Calculated properties

According to r2SCAN, the (001) surface of TaW6Pt (space group P4/nmm) (slab: large) has an adsorption energy of H2O calculated with the r²SCAN functional of -0.58 eV, an adsorption energy of NH3 calculated with the r²SCAN functional of -1.12 eV and a r²SCAN relative adsorption energy ΔΔE_ads(H2O − NH3) of 0.54 eV.
At the r2SCAN level, Al3Fe10Pd17 (space group Cmm2) (remark: the magnetic order is undecided) shows a max. atomic moment of 3.19 Bohr magnetons, a magnetisation μ0M of 0.00 T, an abs(P(EF)) of 0.00 % and an E(lowest non-FM order) − E(FM) of -3 meV per magnetic atom.
According to r2SCAN, Ca2HfNiO6 (space group P21/c) has a net spin moment of 0.0 μB/atom.
According to r²SCAN+rVV10, (H3O)8CuSn4Cl23·32H2O (space group P1) has a volumetric mass density of 2.03 g/cm3, a signed distance to the hull of all other phases (positive above) of 14 meV/atom and an E_coh per atom of 3.43 eV atom⁻¹.
According to r2SCAN, NiPt3 (space group R-3m) has a formation energy per atom of -0.1 eV atom⁻¹.
At the r2SCAN level, ScPtGa2 (space group Cmcm) shows a net spin moment of 0.0 μB/atom.
At the r2SCAN level, C2N4O6TeY6 (space group P-3m1) shows a G-modulus of 31 GPa and an elastic modulus (E) of 85 GPa.
At the HSE06, as a correction to r²SCAN level, the Hf2O7Tm2(10-1) surface (space group P1) (remark: from the mean of two faces 1.9 eV apart; a learned potential puts a cut that couldn't be used 0.32 J/m² lower; 4f levels left out) shows a depth of the HSE06 conduction band minimum below the vacuum level of 0.70 eV and an ionisation potential at the HSE06 level of 6.26 eV.
At the r2SCAN level, TaPt8Cu3 (space group C2/m) shows an atomic volume of 15 Å^3/atom.
According to r2SCAN, the AlMoSi(111) surface (space group Fdd2) has a surface energy per unit area of 2.2 J/m^2.
At the r2SCAN level, Mn9Pd10Ge8 (space group R3) shows an incompressibility of 128 GPa.
At the r2SCAN level, the HfSZr2(211) surface (space group P42/n) shows a surface energy per unit area of 1.5 J/m^2.